Calculated properties

compound, system, theory, remark, result
N₂O on unpassivated RuAl(110), "coverage 1.00 × 10¹⁴ cm⁻², molecular state", r2SCAN+rVV10, "at best metastable, as a reacted form is lower in r2SCAN+rVV10", shortest bond from adsorbate O to surface Ru 2.03 angstrom; shortest bond from adsorbate N to surface Ru 1.88 angstrom; maximum change in N–O bond length upon adsorption 0.170 angstrom; largest change in N-N bond length on adsorption 0.080 angstrom
atomic O adsorbed on Ru(0001), -, rev-vdW-DF2, -, shortest O–Ru bond length between adsorbate and surface 1.99 angstrom